DFT (r2SCAN) predicts that SrMg4Ga2 (Cmmm) has a D_calc of 3.24 g/cm³, a ΔE vs. competing phases of 7 meV/atom, an E_coh of 2.32 eV atom⁻¹ and a density of states at the Fermi energy of 0.40 per eV per atom.